| crystal | space group | functional | remark | average electron effective mass [mₑ] |
|---|---|---|---|---|
| CaMgAsH | P4/nmm | rMGGAC | doubtful | 0.47 |
| ordered Mg$_{0.75}$Zn$_{0.25}$Se | I$\bar{4}$2m, No. 121 | HSE | - | 0.19 |
| Al$_{2}$B$_{2}$AsP$_{3}$ | Pm, No. 6 | AM05 | doubtful | 0.54 |
| FrLiS | Cmcm, No. 63 | GGA-PBEsol | - | 0.30 |
| ordered Cd$_{0.75}$Zn$_{0.25}$Se$_{0.5}$Te$_{0.5}$ | Amm2, No. 38 | r²SCAN | - | 0.10 |
| MgSc2SnN4 | I-42m | GGA-PBEsol | - | 0.34 |
| Rb6OTe2 | P-3m1 | LDA | - | 0.23 |
| ScSeCl | Pmmn, No. 59 | AK13 | - | 1.39 |
| KLiCdS2 | P2/c | GGA-PBEsol | - | 0.28 |
| Ag$_{2}$ZnIn$_{2}$Se$_{4}$S | Cm, No. 8 | LMBJ | - | 0.17 |
| Sr3InPO3 | P63/mmc | r²SCAN | - | 0.17 |
| CsIrS2 | R-3m, #166 | LDA | - | 0.36 |
| B5PAs2Sb2 | Imm2 | GGA-PBEsol | doubtful | 0.35 |
| Sc$_{2}$C$_{3}$N$_{6}$ | C2/m, No. 12 | MS1 | - | 0.92 |
| Cs2SrRuO6 | Fm-3m | HSE | - | 0.84 |
| Mg$_{3}$NbSbO$_{8}$ | R3m, No. 160 | r²SCAN | - | 0.41 |